{"compound": "CaYSe2", "space_group": "P4/mmm", "method": "HSE", "heat of formation [eV atom⁻¹]": -2.1}
{"compound": "PNBrCl", "space_group": "Cm", "system": "SL with (m, n) = (1, 1)", "method": "PET-MAD-S 1.6+D3(BJ) (machine-learned potential)", "heat of formation [eV atom⁻¹]": -0.7}
{"compound": "Co2AlGaGe2", "space_group": "Pmc21", "system": "1 + 1 superlattice", "method": "r²SCAN", "heat of formation [eV atom⁻¹]": -0.2}
{"compound": "Ni2GaSnAl", "space_group": "P2/m", "system": "1 + 1 superlattice", "method": "LDA", "remark": "doubtful: it includes the strain energy of another functional's geometry", "heat of formation [eV atom⁻¹]": -0.4}
{"compound": "CsCl-type RuSi", "experimental value": "RuSi (phase not stated): formation enthalpy = -67 kJ/mol (298 K)", "method": "RPA@r²SCAN", "heat of formation [eV atom⁻¹]": -0.6}
{"compound": "LaCoSi3", "space_group": "I4mm", "method": "GGA-PBEsol", "heat of formation [eV atom⁻¹]": -0.8}
{"compound": "ZrTiSiGe", "space_group": "Pmmm", "system": "SL with (m, n) = (1, 1)", "method": "LAK", "heat of formation [eV atom⁻¹]": -0.4}
{"compound": "V6GaNi", "space_group": "Pm-3", "system": "SL with (m, n) = (1, 1)", "method": "GGA-PBEsol", "heat of formation [eV atom⁻¹]": -0.2}